Computed values

formula, case, theory, remark, E_A (Arrhenius) for volatile product desorption at 250 °C [eV], log10 k_des (k_des in s⁻¹) for the gaseous product at 250 °C
OH-terminated amorphous SiO2 (4.1 OH nm⁻²), "reaction [C2H2N3]* + Mo(CO)6 → [C2H2N3]Mo(CO)5* + CO at a full inhibitor layer of 1,2,4-triazole (bound by triazole + OH* → C2H2N3* + H2O; 3.4 per nm²), 1.45 nm² cell, gas at 10 Pa", transition-state theory on ωB97M-V//r2SCAN+rVV10, not checked against measurements; one patch of a glass that a learned potential made; the slab has a lower form; with estimated vibrations, 0.10, 12.6
amorphous Al2O3 with 7.2 OH per nm², "reaction Mo(cht)(CO)3 → Mo(cht)(CO)2* + CO (Mo(cht)(CO)3 = tricarbonyl(cycloheptatriene)molybdenum) at a full inhibitor layer of (dimethylamino)trimethylsilane (bound by SiMe3(NMe2) + H* → SiC3H9* + C2H7N; 2.7 per nm²), less one molecule per cell,, 1.11 nm² cell, gas at 10 Pa", transition-state theory on rev-vdW-DF2//r2SCAN+rVV10, not checked against measurements; one patch of a glass that a learned potential made; the slab has a lower form; with estimated vibrations, 0.18, 12.6
bare W(110), "reaction C4H9* + H2 → C4H10 + H* at a full inhibitor layer of butanethiol (bound by BuSH → C4H9* + S* + ½ H2; 2.7 per nm²), 1.48 nm² cell, gas at 10 Pa", transition-state theory on optB88-vdW//r2SCAN+rVV10, r2SCAN+rVV10 missed its lab check on layers' densities and losses, 0.54, 10.4
bare Cu(111) slab, "reaction C2H5S* + H2O → EtSH + OH* at a full inhibitor layer of ethanethiol (bound by EtSH → C2H5S* + ½ H2; 6.1 per nm²), 1.48 nm² cell, gas at 10 Pa", transition-state theory on optB88-vdW//r2SCAN+rVV10, r2SCAN+rVV10 missed its lab check on layers' densities and losses, 0.82, 9.5